Within PBEsol, VPtAl (space group F-43m) is found to have a lowest zone-centre optic mode frequency (negative when imaginary) of 233.7 cm⁻¹.
PdV2O6 (space group C2/m) was studied in r2SCAN, where its lowest zone-centre optic mode frequency (negative when imaginary) equals 130.8 cm⁻¹.
Within PBEsol, AlB2As3 (space group P3m1) is found to have a lowest zone-centre optic mode frequency (negative when imaginary) of 73.41 cm⁻¹.
Within r2SCAN, In2PBi (space group I-42d) is found to have a lowest zone-centre optic mode frequency (negative when imaginary) of 36.32 cm⁻¹.
AlS (space group P63/mmc) (at 6 GPa) was studied in rVV10, where its lowest zone-centre optic mode frequency (negative when imaginary) equals 55.59 cm⁻¹.
Within PET-OMat-S (machine-learned potential), PdNiSn (space group P4/nmm) is found to have a lowest zone-centre optic mode frequency (negative when imaginary) of 52.48 cm⁻¹.
Within PBEsol, InGaPAs (space group R3m) is found to have a lowest zone-centre optic mode frequency (negative when imaginary) of 40.77 cm⁻¹.
Within HSE06, TiTaGaC (space group P-3m1) (ε_biax = -3% in the (0001) plane) is found to have a lowest zone-centre optic mode frequency (negative when imaginary) of 80.14 cm⁻¹.
Heusler TiNi2In was studied in r2SCAN, where its lowest zone-centre optic mode frequency (negative when imaginary) equals 119.9 cm⁻¹.
Within r2SCAN, Ga4N2PAs (space group R3m) is found to have a lowest zone-centre optic mode frequency (negative when imaginary) of 58.66 cm⁻¹.
Y2Au2In (space group Cmmm) was studied in HSE06, where its lowest zone-centre optic mode frequency (negative when imaginary) equals 65.49 cm⁻¹.
Within r2SCAN, RuPtAl2 (space group P4/mmm) is found to have a lowest zone-centre optic mode frequency (negative when imaginary) of 137.5 cm⁻¹.
ZrO2 (zirconia) (space group C2/m) was studied in r2SCAN, where its lowest zone-centre optic mode frequency (negative when imaginary) equals 126.1 cm⁻¹, its orientationally averaged electronic relative permittivity εr,∞ equals 3.939 and its isotropically averaged refractive index n(λ → ∞) equals 1.985. Experimentally, ZrO2 (cubic, Fm-3m) has a refractive index of 2.15 (single crystal, at 589 nm). Experimentally, ZrO2 (phase not stated) has an electronic permittivity of 4.8 (from refractive index squared).
Mo3Ag (space group P2/m) was studied in HSE06, where its lowest zone-centre optic mode frequency (negative when imaginary) equals 56.91 cm⁻¹.
Within rVV10, bismuthinite (bismuth sulfide) (+2.4% [010]/[100] shear strain) is found to have a lowest zone-centre optic mode frequency (negative when imaginary) of 16.51 cm⁻¹.
Ag2Cu3 (space group C2/m) was studied in PBEsol, where its lowest zone-centre optic mode frequency (negative when imaginary) equals 112.0 cm⁻¹, its electron-phonon interaction constant lambda equals 0.146 and its 300 K electron mean free path equals 36.63 nm.
Nb2Ti3Ir (space group R-3m) was studied in HISS, where its lowest zone-centre optic mode frequency (negative when imaginary) equals 101.5 cm⁻¹.
K2GaAlO4 (space group I-4) was studied in r2SCAN, where its lowest zone-centre optic mode frequency (negative when imaginary) equals 102.9 cm⁻¹.
Within PBEsol, Hf2As3S (space group P4mm) is found to have a lowest zone-centre optic mode frequency (negative when imaginary) of 76.44 cm⁻¹, an ab-plane electron-phonon resistivity at 300 K of 13.02 μΩ cm, a phonon-limited electrical resistivity ρc at 300 K of 261.1 μΩ cm, an electron-phonon interaction constant lambda of 0.380 and a 300 K electron mean free path of 11.27 nm.
α-germanium telluride was studied in PBEsol, where its lowest zone-centre optic mode frequency (negative when imaginary) equals 75.66 cm⁻¹, its mean phonon thermal conductivity κph at a temperature of 300 K equals 4.087 W/m·K, its κ_lat ⊥ c at 300 K equals 4.386 W/m·K, its c-axis component of the lattice thermal conductivity tensor at 300 K equals 3.490 W/m·K and its average lattice thermal conductivity of the isotopically pure crystal at 300 K equals 4.180 W/m·K. When it is measured, the thermal conductivity is 4.4 W/(m K) and the thermal conductivity is 3 W/(m K) (1e+21 carriers per cm³, 300 K, lattice part, pristine, p-type).
Within PBEsol, MgCu2O4 (space group Pmna) is found to have a lowest zone-centre optic mode frequency (negative when imaginary) of -166.6 cm⁻¹.
Ba2IrZnO6 (space group Fm-3m) (ε_biax = -2% in the (001) plane) was studied in r2SCAN (remark: not the ground state), where its lowest zone-centre optic mode frequency (negative when imaginary) equals 89.14 cm⁻¹.
Within PBEsol, RbMgCuSe2 (space group P2/c) (in the unit cell of KMgCuSe2) is found to have a lowest zone-centre optic mode frequency (negative when imaginary) of -51.07 cm⁻¹, an orientationally averaged electronic relative permittivity εr,∞ of 5.118 and an isotropically averaged refractive index n(λ → ∞) of 2.262.
Within PBEsol, MgNb2Rh3 (space group P4/mmm) is found to have a lowest zone-centre optic mode frequency (negative when imaginary) of 85.98 cm⁻¹.
Within PBEsol, Cu2CdGeSSe3 (space group Cm) (external pressure of 4 GPa) is found to have a lowest zone-centre optic mode frequency (negative when imaginary) of 36.20 cm⁻¹.
Within PBEsol, W3Al4 (space group I4/mmm) is found to have a lowest zone-centre optic mode frequency (negative when imaginary) of 91.72 cm⁻¹.
ordered Sr0.25Ca0.75Ge (space group Cm) (+2% strain along the [100] axis, no transverse cell relaxation) was studied in PET-OMAD-S (machine-learned potential), where its lowest zone-centre optic mode frequency (negative when imaginary) equals 78.87 cm⁻¹.
Within rev-vdW-DF2, InCu (space group P6_3/mmc) is found to have a lowest zone-centre optic mode frequency (negative when imaginary) of 96.96 cm⁻¹.
Within PET-MAD-S 1.6 (machine-learned potential), SrMg2H6 (space group P-31m) (-1.5% biaxial strain in the (11-20) plane) is found to have a lowest zone-centre optic mode frequency (negative when imaginary) of 60.06 cm⁻¹.
Within PET-OMat-S (machine-learned potential), TaRhGe (space group F-43m) is found to have a lowest zone-centre optic mode frequency (negative when imaginary) of 175.9 cm⁻¹.
Within r2SCAN, ordered Ge0.5Si4.5C (space group Pmm2) (uniaxial strain ∥ [100]: +0.8%) is found to have a lowest zone-centre optic mode frequency (negative when imaginary) of 89.59 cm⁻¹.
Ga4NP2As (space group R3m) was studied in PET-OMat-S (machine-learned potential), where its lowest zone-centre optic mode frequency (negative when imaginary) equals 54.90 cm⁻¹.